Q: What does DFT-PBE give for tetragonal Fe2As (P4/nmm) (+1.5% biaxial strain in the (001) plane)?
A: The density of states within about 0.2 eV of the Fermi level is 0.877 states/eV per atom, the spin polarisation near the Fermi level is -68.44 %, the largest spin moment on one atom is 2.588 μB, the energy relative to the unstrained cell is 2.471 meV/atom and the mean in-plane stress, positive in tension is 2.424 GPa.
Measurements on unstrained Fe2As (P4/nmm) find an ordered moment of 1.28 μB (for Fe, 290 K, Fe I site).

Q: What does DFT-PBEsol give for trigonal Sn2SbAuSe5 (P3m1, trigonal)?
A: The density of states within about 0.2 eV of the Fermi level is 0.444 states/eV per atom.

Task: estimate the r2SCAN+rVV10 result for orthorhombic LiNi3Cu3Ge (Amm2, orthorhombic).
Answer: density of states within about 0.2 eV of the Fermi level 0.461 states/eV per atom

Task: estimate the SCAN result for orthorhombic TiVO4 (Cmmm, orthorhombic).
Answer: density of states within about 0.2 eV of the Fermi level 0.391 states/eV per atom, spin polarisation near the Fermi level 100 % and largest spin moment on one atom 1.007 μB

Q: What does PW91 give for Ni2InSb (Immm) (at 6 GPa)?
A: The density of states within about 0.2 eV of the Fermi level is 0.527 states/eV per atom and the mean Fermi velocity is 4.752 10⁵ m/s.

Q: What does DFT-PBE give for tetragonal Co2IrPd2Si5 (P4mm, tetragonal) (at p = 3 GPa)?
A: The density of states within about 0.2 eV of the Fermi level is 0.570 states/eV per atom.

Task: estimate the r2SCAN+rVV10 result for a two-dimensional structure of TiVS4.
Answer: density of states within about 0.2 eV of the Fermi level 0.314 states/eV per atom, spin polarisation near the Fermi level 80.76 % and largest spin moment on one atom 1.175 μB

Q: What does rSCAN give for hexagonal TiSSe (P63mc, hexagonal)?
A: The density of states within about 0.2 eV of the Fermi level is 0.206 states/eV per atom.

Q: What does rSCAN give for VNbS4 (Cmmm)?
A: The density of states within about 0.2 eV of the Fermi level is 0.630 states/eV per atom.

Q: What does DFT (LDA) give for MnP-type NiSi (Pnma) (-1% biaxial strain in the (001) plane)?
A: The density of states within about 0.2 eV of the Fermi level is 0.261 states/eV per atom.

Task: estimate the AM05 result for cubic Ta (Im-3m, cubic).
Answer: density of states within about 0.2 eV of the Fermi level 1.281 states/eV per atom and mean Fermi velocity 6.207 10⁵ m/s

Task: estimate the DFT-PBE result for orthorhombic PbTaNb2O6 (Amm2, orthorhombic) (remark: doubtful).
Answer: density of states within about 0.2 eV of the Fermi level 0.333 states/eV per atom

Task: estimate the WC result for monoclinic CaAgZn (C2/m, monoclinic) (under biaxial strain of -1.5% in the (001) plane).
Answer: density of states within about 0.2 eV of the Fermi level 0.549 states/eV per atom, energy relative to the unstrained cell 3.450 meV/atom and mean in-plane stress, positive in tension -1.699 GPa

Task: estimate the DFT-r2SCAN result for tetragonal LiLaIn6 (P4/mmm, tetragonal) (uniaxial [110] strain of +3%).
Answer: density of states within about 0.2 eV of the Fermi level 0.465 states/eV per atom

Task: estimate the rev-vdW-DF2 result for ScAl (Fd-3m) (remark: doubtful).
Answer: density of states within about 0.2 eV of the Fermi level 1.270 states/eV per atom

Q: What does DFT (LDA) give for D022-TiGa3 (under biaxial strain of +1.6% in the (100) plane, other dimensions fixed)?
A: The density of states within about 0.2 eV of the Fermi level is 0.363 states/eV per atom and the mean Fermi velocity is 5.492 10⁵ m/s.

Task: estimate the DFT-PBEsol result for CTa2 (P-3m1) (on the lattice of CV2).
Answer: density of states within about 0.2 eV of the Fermi level 0.373 states/eV per atom and mean Fermi velocity 5.201 10⁵ m/s

Q: What does DFT-PBEsol give for rhombohedral TaMo3 (R-3m, rhombohedral)?
A: The density of states within about 0.2 eV of the Fermi level is 0.448 states/eV per atom, the mean Fermi velocity is 7.518 10⁵ m/s, the Drude plasma energy (mean over directions) is 7.261 eV, the Drude plasma energy (in the basal plane) is 7.059 eV, the Drude plasma energy (along c) is 7.647 eV and the resistivity times mean free path, ρλ (mean over directions) is 8.566 10⁻¹⁶ Ω m².

Q: What does DFT-PBEsol give for LaAu (Cmcm)?
A: The density of states within about 0.2 eV of the Fermi level is 0.724 states/eV per atom, the mean Fermi velocity is 4.409 10⁵ m/s, the Drude plasma energy (mean over directions) is 4.039 eV and the resistivity times mean free path, ρλ (mean over directions) is 16.42 10⁻¹⁶ Ω m².

Q: What does DFT-r2SCAN give for La2Ag4TlCd (P4/mmm) (+1.8% shear strain between [001] and [110])?
A: The density of states within about 0.2 eV of the Fermi level is 0.650 states/eV per atom, the energy relative to the unstrained cell is 0.366 meV/atom and the shear stress is 0.242 GPa.

Task: estimate the DFT (LDA) result for B2 NiMn.
Answer: density of states within about 0.2 eV of the Fermi level 1.059 states/eV per atom, mean Fermi velocity 3.003 10⁵ m/s, spin polarisation near the Fermi level -28.73 % and largest spin moment on one atom 3.139 μB

Task: estimate the DFT-PBE result for Co2GaAl (P4/mmm) (+2% biaxial strain in the (110) plane, other dimensions held).
Answer: density of states within about 0.2 eV of the Fermi level 0.570 states/eV per atom, mean Fermi velocity 2.430 10⁵ m/s, energy relative to the unstrained cell 11.75 meV/atom and mean in-plane stress, positive in tension 7.702 GPa

Q: What does rev-vdW-DF2 give for trigonal CdGe2HfO5 (P3m1, trigonal) (constrained to the ZnGe2HfO5 lattice)?
A: The density of states within about 0.2 eV of the Fermi level is 0.140 states/eV per atom.

Task: estimate the DFT-r2SCAN result for monoclinic ZrNb (P21/m, monoclinic).
Answer: density of states within about 0.2 eV of the Fermi level 1.334 states/eV per atom and mean Fermi velocity 3.343 10⁵ m/s

Q: What does TPSS give for Pt2GeSi (Pmn21) (at 20 GPa)?
A: The density of states within about 0.2 eV of the Fermi level is 0.215 states/eV per atom.

Q: What does LAK give for orthorhombic Na3Sb (Pmm2, orthorhombic) (at p = 4 GPa) (remark: doubtful)?
A: The density of states within about 0.2 eV of the Fermi level is 0.190 states/eV per atom and the mean Fermi velocity is 7.853 10⁵ m/s.

Q: What does DFT-r2SCAN give for ReSSe (P-6m2)?
A: The density of states within about 0.2 eV of the Fermi level is 0.826 states/eV per atom.

Q: What does DFT-PBE give for B1 SiC (under biaxial strain of +3% in the (001) plane, other dimensions fixed)?
A: The density of states within about 0.2 eV of the Fermi level is 0.183 states/eV per atom, the mean Fermi velocity is 5.246 10⁵ m/s, the energy relative to the unstrained cell is 24.01 meV/atom and the mean in-plane stress, positive in tension is 14.11 GPa.

Q: What does DFT-PBE give for Fe3CoB4 (Pm) (-1.5% biaxial strain in the (001) plane)?
A: The density of states within about 0.2 eV of the Fermi level is 0.647 states/eV per atom, the spin polarisation near the Fermi level is -69.61 %, the largest spin moment on one atom is 1.329 μB, the energy relative to the unstrained cell is 4.984 meV/atom and the mean in-plane stress, positive in tension is -6.969 GPa.

Task: estimate the revPBE result for β-LiPb (uniaxial [110] strain of -1.2%).
Answer: density of states within about 0.2 eV of the Fermi level 0.367 states/eV per atom, mean Fermi velocity 13.10 10⁵ m/s, energy relative to the unstrained cell -0.134 meV/atom and uniaxial stress, positive in tension -0.327 GPa

Task: estimate the DFT-r2SCAN result for monoclinic OsCoSb4 (P2/m, monoclinic) (under biaxial strain of +2% in the (001) plane) (remark: doubtful).
Answer: density of states within about 0.2 eV of the Fermi level 0.165 states/eV per atom

Q: What does LAK give for tetragonal Ti2RhAl (P4/mmm, tetragonal)?
A: The density of states within about 0.2 eV of the Fermi level is 0.935 states/eV per atom and the mean Fermi velocity is 3.491 10⁵ m/s.